Simulation summary

* Ag2PbSiS2Se2 (Fmm2): DFT (PBEsol) hole mass (harmonic mean over directions) 0.546 m_e, shear modulus (Hill average) 13.73 GPa, Young's modulus (Hill average) 37.73 GPa, Poisson's ratio (Hill average) 0.374, longitudinal speed of sound in a polycrystal 3.419 km/s
* AuSiAs (R3m): PBEsol+D3 hole mass (harmonic mean over directions) 0.249 m_e
* TiPd$_2$O$_6$ (P$\bar{3}$1m, No. 162): vdW-DF-cx (remark: doubtful) hole mass (harmonic mean over directions) 1.047 m_e
* CaLaSbTe (R3m, No. 160): r2SCAN meta-GGA hole mass (harmonic mean over directions) 0.531 m_e
* NaB$_2$NbO$_6$ (R$\bar{3}$, No. 148): N12 (remark: doubtful) hole mass (harmonic mean over directions) 2.114 m_e
* K$_2$AuCuTe$_2$ (C2/m, No. 12): DFT (PBEsol) hole mass (harmonic mean over directions) 0.304 m_e
* CaAg$_2$SiSeS$_3$ (P1, No. 1): r2SCAN meta-GGA hole mass (harmonic mean over directions) 0.393 m_e, highest zone-centre vibration of the computed cell 511.2 cm⁻¹, energy of mixing from CaAg2SiSe4 and CaAg2SiS4 in the I222 structure 1.850 meV/atom
* LiBeP (P4/nmm, No. 129), under uniaxial strain of +0.75% in the [001] direction: DFT (PBEsol) hole mass (harmonic mean over directions) 0.354 m_e, energy relative to the unstrained cell 0.176 meV/atom, uniaxial stress, positive in tension 0.815 GPa
* SrYAgSe$_3$ (Cmcm, No. 63): r2SCAN meta-GGA hole mass (harmonic mean over directions) 0.480 m_e
* CaZnAsH (R$\bar{3}$m, No. 166): DFT (PBEsol) hole mass (harmonic mean over directions) 0.258 m_e, shear modulus (Hill average) 43.91 GPa, Young's modulus (Hill average) 105.7 GPa, elastic constant C11 130.6 GPa, elastic constant C12 36.85 GPa
* Mg2InPN4 (Pmn21): r2SCAN+D4 (remark: doubtful) hole mass (harmonic mean over directions) 1.665 m_e
* CSi9 (I-4): DFT (PBEsol) hole mass (harmonic mean over directions) 0.351 m_e, shear modulus (Hill average) 72.17 GPa, Young's modulus (Hill average) 177.4 GPa, elastic constant C11 190.3 GPa, elastic constant C12 60.34 GPa
* ScGaIn$_2$S$_6$ (Pm, No. 6): DFT-LDA hole mass (harmonic mean over directions) 0.881 m_e
* In$_2$Ga$_3$AlP$_6$ (P$\bar{4}$m2, No. 115): SG4 hole mass (harmonic mean over directions) 0.219 m_e, shear modulus (Hill average) 41.99 GPa, Young's modulus (Hill average) 107.2 GPa, elastic constant C11 144.4 GPa, elastic constant C12 33.74 GPa
* ordered ZnS$_{0.8}$Te$_{0.2}$ (I$\bar{4}$, No. 82): r2SCAN+D3(BJ)-ATM hole mass (harmonic mean over directions) 0.382 m_e
* RbCdIrBr$_5$Cl (P1, No. 1): TM (remark: doubtful) hole mass (harmonic mean over directions) 2.417 m_e
* YAgS$_2$ (P2/m, No. 10): TASK hole mass (harmonic mean over directions) 0.496 m_e
* RbNaZnO$_2$ (C2/c, No. 15): PBEsol+D3(BJ) hole mass (harmonic mean over directions) 1.398 m_e
* MoInOCl$_4$ (C2, No. 5): HSE06 hybrid DFT hole mass (harmonic mean over directions) 0.967 m_e, largest spin moment on one atom 0.476 μB
* MgZn2CdS3Se (Cm): DFT (PBEsol) hole mass (harmonic mean over directions) 0.370 m_e, shear modulus (Hill average) 23.20 GPa, Young's modulus (Hill average) 62.16 GPa, highest zone-centre vibration of the computed cell 333.0 cm⁻¹, energy of mixing from MgCd3S3Se and MgZn3S3Se in the Cm structure 9.516 meV/atom, Poisson's ratio (Hill average) 0.340
* Mg$_2$SiSe$_4$ (I$\bar{4}$2m, No. 121): r2SCAN+SOC (remark: doubtful) hole mass (harmonic mean over directions) 1.268 m_e
* lithium metathiogermanate (Imm2, No. 44): DFT (PBEsol) hole mass (harmonic mean over directions) 1.032 m_e, shear modulus (Hill average) 11.64 GPa, Young's modulus (Hill average) 31.70 GPa, Poisson's ratio (Hill average) 0.362, longitudinal speed of sound in a polycrystal 4.588 km/s
* Sc$_2$InAl$_3$N$_6$ (P3m1, No. 156): DFT (PBEsol) hole mass (harmonic mean over directions) 0.642 m_e, shear modulus (Hill average) 146.1 GPa, Young's modulus (Hill average) 360.6 GPa, elastic constant C11 445.5 GPa, elastic constant C12 134.7 GPa
* K$_2$Li$_2$ZrSe$_4$ (C222, No. 21): r2SCAN meta-GGA hole mass (harmonic mean over directions) 0.934 m_e, highest zone-centre vibration of the computed cell 434.0 cm⁻¹
* TaNb$_2$Se$_6$H$_3$ (Cm, No. 8): r2SCAN+D3(BJ) hole mass (harmonic mean over directions) 1.023 m_e, highest zone-centre vibration of the computed cell 1283 cm⁻¹, energy of mixing from TaSe2H and NbSe2H in the R3m structure -0.736 meV/atom
* Ba$_4$SbTe$_2$Cl (I4/mmm, No. 139): vdW-DF-cx hole mass (harmonic mean over directions) 0.351 m_e
* Sc$_2$InAlN$_4$ (C2/m, No. 12): BEEF-vdW hole mass (harmonic mean over directions) 0.666 m_e, shear modulus (Hill average) 116.4 GPa, Young's modulus (Hill average) 289.6 GPa, Poisson's ratio (Hill average) 0.244, longitudinal speed of sound in a polycrystal 8.030 km/s
* SnZn$_4$S$_5$ (Imm2, No. 44): r2SCAN meta-GGA hole mass (harmonic mean over directions) 1.769 m_e
* KNaAu$_2$S$_2$ (Amm2, No. 38): vdW-DF hole mass (harmonic mean over directions) 1.088 m_e
* Au4H4Se3S (Cm): HSE06+D3(BJ) hole mass (harmonic mean over directions) 0.358 m_e, shear modulus (Hill average) 4.23 GPa, Young's modulus (Hill average) 11.96 GPa, highest zone-centre vibration of the computed cell 2551 cm⁻¹, Poisson's ratio (Hill average) 0.413
* Pb$_4$CdS$_5$ (I4/m, No. 87): TM hole mass (harmonic mean over directions) 0.356 m_e
* calcium disulfide (I4/mcm, No. 140): AK13 hole mass (harmonic mean over directions) 0.571 m_e